First-principles data

r2SCAN+rVV10 gives Cs₂Ge₂S₅ (C2/c, No. 15) (300 K) a wavenumber below which vibrational modes carry 50% of the heat current of 19 cm^-1 and a wavenumber below which vibrational modes carry 90% of the heat current of 53 cm^-1.
r2SCAN+rVV10 predicts that ZnBeTe2 (Pmn21) (at 600 K) has a wavenumber below which vibrational modes carry 50% of the heat current of 40 cm^-1 and a wavenumber below which vibrational modes carry 90% of the heat current of 101 cm^-1.
r²SCAN gives SrZnS₂O₈ (R-3, No. 148) (300 K) a wavenumber below which vibrational modes carry 50% of the heat current of 63 cm^-1 and a wavenumber below which vibrational modes carry 90% of the heat current of 178 cm^-1.
r²SCAN gives ZnSrAsF (P4/nmm, No. 129) (300 K) a wavenumber below which vibrational modes carry 50% of the heat current of 53 cm^-1 and a wavenumber below which vibrational modes carry 90% of the heat current of 156 cm^-1.
r2SCAN+U gives NaCrGe2O6 (C2/c) (at 300 K) a wavenumber below which vibrational modes carry 50% of the heat current of 69 cm^-1 and a wavenumber below which vibrational modes carry 90% of the heat current of 217 cm^-1.
r²SCAN predicts that BeNa₂B₂O₅ (C2/c, No. 15) (300 K) has a wavenumber below which vibrational modes carry 50% of the heat current of 81 cm^-1 and a wavenumber below which vibrational modes carry 90% of the heat current of 384 cm^-1.
r²SCAN predicts that ordered K₁.₅Na₀.₅ThO₃ (C2/c, No. 15) (300 K) has a wavenumber below which vibrational modes carry 50% of the heat current of 47 cm^-1 and a wavenumber below which vibrational modes carry 90% of the heat current of 184 cm^-1.
r2SCAN+U gives InCoTeO₆ (P312, No. 149) (300 K) a wavenumber below which vibrational modes carry 50% of the heat current of 85 cm^-1 and a wavenumber below which vibrational modes carry 90% of the heat current of 190 cm^-1.
r2SCAN+U predicts that Y2NiRhO6 (P21/c) (at 300 K) has a wavenumber below which vibrational modes carry 50% of the heat current of 61 cm^-1 and a wavenumber below which vibrational modes carry 90% of the heat current of 198 cm^-1.
r²SCAN gives Ca5In2P6 (Pbam) (at 600 K) a wavenumber below which vibrational modes carry 50% of the heat current of 47 cm^-1 and a wavenumber below which vibrational modes carry 90% of the heat current of 148 cm^-1.
r2SCAN+rVV10 gives BiCa₂Sr₂SbO (I4mm, No. 107) (300 K) a wavenumber below which vibrational modes carry 50% of the heat current of 44 cm^-1 and a wavenumber below which vibrational modes carry 90% of the heat current of 186 cm^-1.
r²SCAN gives D019 Co₃W (300 K) a wavenumber below which vibrational modes carry 50% of the heat current of 111 cm^-1 and a wavenumber below which vibrational modes carry 90% of the heat current of 232 cm^-1.